Computed values

low-density amorphous InGaZnO4 (5.53 g/cm³), O atom (bonded to 1 In and 2 Ga; 2.69 Å from the defect) at an O vacancy holding two H (charge 0; as two H on metals; the missing O was bonded to 2 In, 1 Ga and 1 Zn; nearest metals Ga at 1.7 Å, Zn at 2.1 Å, In at 2.5 Å, In at 2.8 Å and Ga at 2.9 Å) | HSE06 on r²SCAN geometries (remark: such values missed their lab check; a learned potential made the glass) | quadrupole coupling C_Q of ¹⁷O: 6.41 MHz